We ran HSE06 + a hydrogenic model with r2SCAN's band mass on a P substitutional on Te (PTe) in ZnTe (remark: spin-orbit coupling matters here, and is left out; not checked against measurements) and found that its E(-/0) - E$_{VBM}$ is 0.07 eV and its E$_{CBM}$ - E(-/0) is 2.25 eV. In experiments on ZnTe (F-43m), the defect level above the valence band is 63.5 meV (for P, acceptor) and the defect level above the valence band is 63 meV (for P, acceptor, anion site).
When the (-212) twin boundary in monoclinic HfO2 is calculated with PBEsol (remark: not checked against measurements; the cut leaves faces that lie above the crystal's plain ones; may depend on the cell's size), the W$_{sep}$ is 1.85 J/m^2.
We ran PBE0-D3(BJ) on the gas-phase reaction RuCpCl(CO)2 → RuCpCl(CO) + CO and found that its R(Ru-C_LG) in the reactant, LG = leaving group is 1.871 Å, its sum of Wiberg-Mayer bond orders to the leaving ligand is 1.02, its relaxed bond force constant k$_{relaxed}$ for the bond that dissociates is 304 N/m, its sum of Bader atomic charges over the leaving ligand in the reactant is -0.11 e and its D$_{e}$ (frozen fragment geometries) is 225 kJ mol⁻¹.
When the reaction Si3H8(g) → Si3H7* + H* (dissociative adsorption) at the two atoms of one dimer (bare Si and bare Si) on otherwise H-terminated Si(001)-(2×1) (2.36 nm² cell) is calculated with transition-state theory on r2SCAN+rVV10 (remark: this method missed its lab check on barriers), the decadic logarithm of the unimolecular rate constant (s⁻¹) for reaction of the adsorbed complex at 800 °C is 11.8 and the decadic logarithm of the unimolecular rate constant (s⁻¹) for reaction of the adsorbed complex at 1000 °C is 11.8.
When an O atom (bonded to 3 In and 1 Zn; 3.91 Å from the defect) at interstitial H (charge -1; as H on metal; nearest metals In at 1.9 Å, In at 1.9 Å, Ga at 2.7 Å, Zn at 3.0 Å and Zn at 3.0 Å) in amorphous multicomponent oxide with In, Ga and Zn cations in a mole ratio of 3:1:1 is calculated with LAK on r2SCAN geometries (remark: such values missed their lab check; a learned potential made the glass; usually not the lowest form at this charge; includes a lasting rearrangement of the glass), the ¹⁷O QCC (C_Q) is 2.36 MHz.
When the reaction SiH2N(C(CH3)(NCH(CH3)2))(CH(CH3)2)* → iPr-amd* + SiH2* on Ni/Si-terminated NiSi(010) (axes b < a < c) (iPr-amd: N,N'-diisopropylacetamidinate) is calculated with harmonic transition-state theory on r2SCAN+rVV10//rev-vdW-DF2 (remark: the same calculation in rev-vdW-DF2 missed its lab check on barriers), the log10(k$_{f}$/s⁻¹) at 200 °C is 4.6, the log10(k$_{f}$/s⁻¹) at 300 °C is 6.0, the log10(k$_{f}$/s⁻¹) at 400 °C is 7.0 and the lg(k$_{rev}$/s⁻¹) at 300 °C, site-normalised, unit coverages is -1.3.
We ran r2SCAN + dilute-defect thermodynamics with r2SCAN vibrations on antisite–interstitial pair (Al_Cu + Cu_i) in CuAl (C2/m) (lowest such form found, cell with β = 125°) (remark: not checked against measurements) and found that its lg c$_{d}$ at thermal equilibrium, 400 °C, stoichiometric material, c$_{d}$ per lattice site is -5.9, its log₁₀ of the thermal-equilibrium defect concentration per lattice site at 400 °C for an 0.2 at.% Al excess is -5.3 and its log₁₀ of the thermal-equilibrium defect concentration per lattice site at 400 °C for an 0.2 at.% Cu excess is -6.4.
When Zn in an interstitial position ($\mathrm{Zn_{i}}$) in AlN (charge +2) is calculated with r²SCAN, the nearest-neighbor Zn–N distance is 1.88 Å, the Zn–N stretching force constant for the nearest N atom is 13.3 eV/Å², the d(Zn–N) for the 2nd–3rd nearest N atoms is 2.21 Å, the radial force constant k$_{r}$ between Zn and each of the 2nd to 3rd closest neighbouring N atoms is 0.9 eV/Å², the Zn–N distance (4th to 5th nearest N atoms) is 2.22 Å and the k$_{stretch}$(Zn–N) for the 4th–5th nearest N is 0.7 eV/Å².
When an O atom (bonded to 1 Si at 1.63 Å and 1 Al at 1.73 Å with an angle of 161°; 3.3 Å from the defect's centre; 1.2 Å into the amorphous Al2O3 from the interface) at a Si dangling bond (backed by three Si) (charge -1; 0.2 Å into the Si from the interface) in a stack of Si(001)–Al$_{2}$O$_{3}$ interface is calculated with PBEsol ΔSCF on HSE06 geometries (remark: atoms' shifts narrowly missed their lab check; one small model of the interface), the XPS binding-energy shift of O 1s from the same atom's defect-free value is -0.45 eV, the initial-state term of ΔE$_{B}$(O 1s) relative to the same atom in the defect-free model is -0.43 eV and the final-state relaxation contribution to the O 1s BE shift vs. the same atom with no defect is -0.02 eV.
We ran r2SCAN+rVV10 on the reaction Hf(OiPr)4 → Hf(OiPr)3* + OiPr* (Hf(OiPr)4 = tetraisopropoxohafnium) at a full inhibitor layer of acetic acid (bound by AcOH → C2H3O2* + ½ H2; 7.4 per nm²), less one molecule per cell, on bare W(110) (1.48 nm² cell) (remark: the inhibitors move aside, over an unknown barrier) and found that its Bader charge of the reacting W atom at the transition state is 0.05 e, its Bader charge of the reacting Hf atom at the transition state is 2.64 e and its Bader charge of the reacting O atom at the transition state is -1.18 e.
When an O atom (bonded to 1 In and 3 Zn; 3.47 Å from the defect) at interstitial H (charge -1; as a hydroxyl; nearest metals Zn at 2.3 Å, Zn at 2.3 Å, Zn at 2.6 Å, Zn at 2.7 Å and Zn at 2.9 Å) in non-crystalline In-Zn oxide of metal composition In:Zn = 1:5 is calculated with LAK on r2SCAN geometries (remark: such values missed their lab check; a learned potential made the glass; it may ionize in a larger cell; metals trap two of the electrons, and in HSE06 such forms are almost never as stable as charge +1), the ¹⁷O QCC (C_Q) is 2.99 MHz.
We ran r2SCAN+rVV10 on the reaction hexyne → C6H9* + H* (by C-H scission; hexyne = 3-hexyne) on bare TiSi$_{2}$ (C54) (001) (1.57 nm² cell) (remark: this method missed its lab check on barriers; the slab has a lower form) and found that its ΔE‡ relative to the separated reactants is -2.33 eV.
When the band of the skeletal bend at N bonded to two C and Hf (mixed with the skeletal bend at Hf bonded to five N; the lower in wavenumber of 2 such; one mode per cell) at the reacting site after the step N-H* + Hf(NEtMe)4 → N-Hf(NEtMe)3* + HNEtMe on NH$_{2}$-functionalized (101) face of α-cristobalite SiO$_{2}$ (4.9 groups/nm²) (1.6 nm² cell) is calculated with r2SCAN+rVV10 (remark: one of several forms of this termination; the product may have lower forms; less sure, as it couples to atoms that were held), the weight of the assigned motion in the band is 43 %.
When the fcc Rh(111) / 7 atomic planes of N-terminated WC-type TaN(0001) / fcc Rh(111) junction (listed from the bottom up, matched at 16:13:16 surface cells, strained by up to 1%, each crystal's close-packed rows turned from the last one's by 14° then 14°, the two leads twinned) is calculated with PBEsol + Landauer transport (remark: the same calculation in r2SCAN missed its lab check on sharp joins of pure metals; an idealized interface), the areal resistance is 8.14 fΩ m², the R̄ is 94.8 % and the Landauer conductance per unit cross-sectional area is 0.1164 ×10¹⁵ S/m².
We ran LAK + Boltzmann transport with a constant relaxation time on AlB2-type MgB2 (P6/mmm) (r2SCAN structure) (remark: the same calculation in r2SCAN missed its lab check on Hall coefficients for a constant mean free path) and found that its ordinary R$_{H}$ at 295 K (H ∥ a, low-field limit, negative if electron-like) is -0.655 ×10⁻¹⁰ m³/C, its initial slope dρ_H/dB of the ordinary Hall resistivity at 295 K for B ∥ c (negative if electron-like) is 2.23 ×10⁻¹⁰ m³/C and its 295 K ordinary Hall coeff. (low field, avg. over directions, − for electrons, + for holes) is 0.307 ×10⁻¹⁰ m³/C.
We ran r2SCAN+rVV10 on an adatom of Ni on free-standing monolayer 1T-PtSe2 (remark: not checked against measurements) and found that its formation energy for charge state q = 0, with μ_Ni from face-centered cubic Ni is 2.14 eV.
We ran r2SCAN-D4//ωB97X-D3(BJ) on the electron-induced cleavage of a free SnH$_{3}$(NCO) molecule into neutral SnH$_{3}$, the NCO⁺ fragment ion and 2 outgoing electrons (remark: not checked against measurements) and found that its 0 K thermochemical threshold energy is 15.46 eV.
We ran PW6B95-D3(BJ)//ωB97X-D3(BJ) on the bimolecular gas-phase O-transfer step from CuCl + N$_{2}$O to CuOCl + N$_{2}$ (remark: the same calculation in ωB97M-V missed its lab check on activation energies; spin-contaminated) and found that its 298 K activation enthalpy for the singlet channel measured from the separated-reactant asymptote is 95.5 kJ mol⁻¹.
When H–O bond scission of OH* to H* + O* over Ru(10$\bar{1}$5) is calculated with r2SCAN+rVV10//rev-vdW-DF2 (remark: the same calculation in rev-vdW-DF2 missed its lab check), the transition-state energy relative to the adsorbed reactant is 0.95 eV.
We ran r2SCAN + a Boltzmann size-effect model on Ni3Sn (P63/mmc) ((10-10) top surface, current along [0001], single crystal with fully diffuse surfaces) (remark: not checked against measurements; its bulk resistivity comes from a calculation that missed its lab check) and found that its electrical resistivity as a 5 nm thin film at 295 K is 11.9 uOhm cm, its electrical resistivity as a 10 nm thin film at 295 K is 9.55 uOhm cm and its electrical resistivity as a 20 nm thin film at 295 K is 8.21 uOhm cm.
We ran r2SCAN + T-matrix and Boltzmann transport on an As substitutional on Al (AsAl) in corundum (Al$_{2}$O$_{3}$) (charge -2, As relaxed off the site, no free-carrier scattering, 1e20 defects/cm³) (remark: this method missed its lab check on dopants that give free carriers; the defect's scattering is probably a little low) and found that its κ$_{L}$ (⊥ c, 300 K) is 25.5 W/m·K and its κ$_{L}$ ∥ c at 300 K is 25.7 W/m·K.
When a Zn atom (bonded to 5 O; 2.59 Å from the defect) at interstitial H (charge -1; as a hydroxyl; nearest metals Zn at 2.3 Å, Zn at 2.6 Å, Zn at 2.6 Å, In at 2.7 Å and Zn at 2.9 Å) in amorphous InGaZnO$_{4}$ cooled from the melt at 3 K/ps is calculated with r²SCAN (remark: such values missed their lab check; a learned potential made the glass; metals trap two of the electrons, and in HSE06 such forms are almost never as stable as charge +1; includes a lasting rearrangement of the glass), the ⁶⁷Zn C_Q is 7.1 MHz and the η$_{Q}$ is 0.21.
When Ta→Al substitution (Ta in place of Al) at the Σ3 (112)[1$\bar{1}$0] symmetric tilt GB in CsCl-structure RuAl (one solute atom per 0.87 nm²) is calculated with PBEsol (remark: not checked against measurements), the Rice-Wang ΔW$_{sep}$ per solute, no solute migration to a better surface site after cleavage (< 0 embrittling) is 0.81 eV.
When the gas-phase dissociation SiCl(NMe2)⁺ → SiCl + NMe2⁺ is calculated with ωB97M-V//ωB97X-D3(BJ) (remark: not checked against measurements; a ground state's spin is unsure; the ion is taken intact, though it has a lower isomer), the D(0 K) is 4.25 eV.